DFT results

YScAlN3 [P3m1]; r2SCAN+D3(BJ); electron effective mass 0.31 m_e
Cs2LaYZn2Te6 [C2/m]; PBE; electron effective mass 0.35 m_e
GaAlP2 [R3m]; PBEsol (remark: doubtful: the k-points may have missed a band edge, or a crossing of bands); electron effective mass 0.32 m_e
InYN2 [R3m, No. 160]; WC; electron effective mass 0.14 m_e
CuBiBr2I2 [P2/m, No. 10], P = 6 GPa; LDA+U; electron effective mass 0.32 m_e
Sr3O2S [P-3m1, No. 164]; PBEsol; electron effective mass 0.46 m_e
Pb3ZrHfSnO9 [Pm, No. 6], uniaxial [100] strain of +0.5%; PBEsol (remark: doubtful); electron effective mass 0.37 m_e
SrPbHf2O6 [I-42m]; WC (remark: doubtful); electron effective mass 0.44 m_e
zirconium silicate (ZrSiO4) [P-6m2, No. 187], same cell size and shape as GeSiO4; r²SCAN; electron effective mass 0.68 m_e
PtP2SnSe6 [C2, No. 5], uniaxial [001] strain of -1%; PBE; electron effective mass 0.54 m_e
titanium dioxide-II [Pbcn, No. 60]; WC (remark: doubtful); electron effective mass 1.96 m_e [observed: TiO2 (anatase, I41/amd): electron mass = 1 m_e (approximate)]
HfZr2TiSe8 [Amm2, No. 38]; PBEsol (remark: doubtful: the gap is so narrow that the bands may be inverted); electron effective mass 1.52 m_e